First-principles data

ωB97M-V/SMD//B3LYP-D4 predicts that the breaking of the silicon–silicon bond in SiH3-SiH3 (a molecular model of silicon) by the HF2⁻ ion in water (1 M etchant, 2 more waters treated explicitly, associative channel) (remark: this method missed its lab check; no saddle was found, so a constrained structure stands in for it) has an electronic energy of TS2 (Si–Si bond cleavage) relative to separated reactants of 57.2 kJ mol⁻¹.
ωB97M-V/SMD//B3LYP-D4 predicts that Si–Si bond rupture in aqueous medium with OH⁻ as the etching species (silicon represented by the cluster SiH2(SiH3)–SiH3) (no additional explicit waters, 1 M etchant, associative pathway) (remark: this method missed its lab check; no saddle was found, so a constrained structure stands in for it; with so few waters the separated reactants lie too high, so the etchant seems too reactive) has an electronic energy of TS2 (Si–Si bond cleavage) relative to separated reactants of -33.2 kJ mol⁻¹.
ωB97M-V/SMD//B3LYP-D4 predicts that the wet-etch step in which aqueous F⁻ breaks the Ti-N bond of TiF3-NHTi(OH)3 (a surface cluster model of surface-oxidized titanium nitride) (3 additional explicit H₂O, etchant at 1 mol L⁻¹, path starting with binding of the new group at the metal center) (remark: this method missed its lab check; no saddle was found, so a constrained structure stands in for it; includes the metal's uptake of water; the metal may hold too few waters; forms with a further bridge, which can be much lower, were left out) has an electronic energy of the second transition state (Ti–N bond breaking) with respect to the isolated reactants of -149.9 kJ mol⁻¹.
ωB97M-V/SMD//B3LYP-D4 gives Si–C bond cleavage by aqueous F⁻ in the low-k organosilicate cluster model SiF3-CH3 (1 M etchant, 6 more waters treated explicitly, associative channel) (remark: this method missed its lab check; the vibrations don't confirm a saddle) an electronic energy at the second saddle point (forming Si···O bond) with the separated reactants taken as zero of -43.2 kJ mol⁻¹.
ωB97M-V/SMD//B3LYP-D4 predicts that the aqueous reaction in which H3PO4 breaks the Sn-O bond of the Sn(CH3)(OH)2-OSn(OH)2CH3 cluster (a model for a tin-oxo metal oxide resist) (3 additional explicit H₂O, etchant at 1 mol L⁻¹, path starting with binding of the new group at the metal center) (remark: this method missed its lab check; no saddle was found, so a constrained structure stands in for it; includes the metal's uptake of water; the metal may hold too few waters; forms with a further bridge, which can be much lower, were left out) has an electronic energy of the second transition state (Sn–O bond breaking) with respect to the isolated reactants of -95.9 kJ mol⁻¹.
ωB97M-V/SMD//B3LYP-D4 predicts that the reaction in which HF2⁻ cleaves the Sn–N bond of Sn(OH)3-NHSn(OH)3, a model fragment of an oxidised tin nitride surface, in an aqueous medium (3 additional explicit H₂O, etchant at 1 mol L⁻¹, path starting with binding of the new group at the metal center) (remark: this method missed its lab check; includes the metal's uptake of water; the metal may hold too few waters; forms with a further bridge, which can be much lower, were left out) has a TS2 electronic energy relative to separated reactants (Sn-F bond forming, H transfer) of -193.2 kJ mol⁻¹.
ωB97M-V/SMD//B3LYP-D4 predicts that aqueous-phase Si–Cl cleavage through NH3 attack on a Si(SiH3)3–Cl cluster representing silicon after halogen etching (1 M etchant, 3 more waters treated explicitly, associative channel) (remark: this method missed its lab check; no saddle was found, so a constrained structure stands in for it) has an electronic energy of the second transition state (Si–Cl bond breaking) with respect to the isolated reactants of -31.7 kJ mol⁻¹.
ωB97M-V/SMD//B3LYP-D4 predicts that the aqueous cleavage of the Ge-Si bond of Ge(OH)-Si at a corner of a ten-atom cage cut from silicon and capped with H, as on a (111) face, with Si elsewhere (a cluster model of SiGe) by OH⁻ (1 M etchant, 3 more waters treated explicitly, associative channel) (remark: this method missed its lab check; no saddle was found, so a constrained structure stands in for it) has an electronic energy of the second transition state (Ge–Si bond breaking) with respect to the isolated reactants of 2.4 kJ mol⁻¹.
ωB97M-V/SMD//B3LYP-D4 gives the aqueous oxidation of the Ge-Si bond of GeH(OH)2-SiH3 (a cluster model of SiGe) by H2O2 with HCl (3 further explicit waters, etchant at 1 mol/L, its parts already together, multistep oxidation) (remark: this method missed its lab check; no saddle was found, so a constrained structure stands in for it) an electronic energy of the second transition state (Ge–Si bond breaking) with respect to the isolated reactants of 2.2 kJ mol⁻¹.
ωB97M-V/SMD//B3LYP-D4 predicts that Ge–Ge bond cleavage in the SiGe cluster model Ge(SiH3)2(OH)-GeH3 by OH⁻ in aqueous solution (1 M etchant, 3 more waters treated explicitly, associative channel) (remark: this method missed its lab check) has an electronic energy of TS2 (Ge–Ge bond cleavage) relative to separated reactants of -4.3 kJ mol⁻¹.
ωB97M-V/SMD//B3LYP-D4 predicts that H3PO4-mediated Ga–P bond scission in the GaP model cluster Ga(OH)2(H2O)-PH2 in water (3 additional explicit H₂O, etchant at 1 mol L⁻¹, path starting with binding of the new group at the metal center) (remark: this method missed its lab check; includes the metal's uptake of water; the metal may hold too few waters) has an electronic energy of the second transition state (hydrogen transfer) with respect to the isolated reactants of -41.2 kJ mol⁻¹.